formula & symmetry & system & functional & average electron effective mass [m₀] \\
\hline
Te$_{2}$Se & P6$_{3}$mc & nanosheet, layer count 2 & r2SCAN+D3(BJ) & 0.10 \\
RbNa$_{2}$As & Pmmn & - & r2SCAN meta-GGA & 0.12 \\
In$_{7}$GaSe$_{8}$ & Cm & nanosheet, 1 ML & r2SCAN+D3(BJ)-ATM & 0.19 \\
MgZnS$_{2}$ & Cm & - & DFT (PBEsol) & 0.21 \\